Calculations on Cd4BeIn2Te8 (I-4m2) (temperature: 300) with derived from AMSET without the carriers' screening of phonons (r²SCAN's bands fitted to HSE06's, with spin-orbit coupling), and from the phonons' Boltzmann equation (r²SCAN+rVV10) yield a peak n-type ZT at room temperature with the calculated lattice thermal conductivity of 0.063.

With derived from AMSET without the carriers' screening of phonons (r²SCAN's bands fitted to HSE06's, with spin-orbit coupling), and from the phonons' Boltzmann equation (r²SCAN+rVV10), we obtain for Ga4TeSe3 (P63mc) a peak n-type ZT at room temperature with the calculated lattice thermal conductivity of 0.015.

Calculations on arsenopyrite-type RuSbTe (P21/c) with derived from AMSET without the carriers' screening of phonons (r²SCAN's bands fitted to HSE06's, with spin-orbit coupling), and from the phonons' Boltzmann equation (r²SCAN+rVV10) yield a peak n-type ZT at room temperature with the calculated lattice thermal conductivity of 0.0358.

With derived from AMSET without the carriers' screening of phonons (r²SCAN's bands fitted to HSE06's, with spin-orbit coupling), and from the phonons' Boltzmann equation (r²SCAN), we obtain for Cu2MgGeTe4 (I-42m) a peak n-type ZT at room temperature with the calculated lattice thermal conductivity of 0.0903.

Calculations on Cd2Ge2AsP3 (C2) with derived from AMSET without the carriers' screening of phonons (r²SCAN's bands fitted to HSE06's, with spin-orbit coupling), and from the phonons' Boltzmann equation (r²SCAN) yield a peak n-type ZT at room temperature with the calculated lattice thermal conductivity of 0.023.